Simulation summary

MgLi2SiTe4 (space group I-42m) by r²SCAN -> formation energy from the elements -0.75 eV/atom
AgCu2F4 (space group P-42m), at 1 GPa by r²SCAN -> cell length a 4.308 angstrom, unit-cell parameter c 6.177 angstrom, D_calc 4.505 g cm⁻³, nearest-neighbor distance averaged over all atoms 2.014 angstrom, average F-site bond length (3 nearest neighbors) 2.078 angstrom
Pt3Al5 (space group Cmmm) by SevenNet-l3i5 (machine-learned potential) -> cell volume per atom 14.8 Å³/atom
Ru2NiAl2 (space group I4mm), -2.4% uniaxial strain along [001] by r²SCAN -> cell volume per atom 12.7 Å³/atom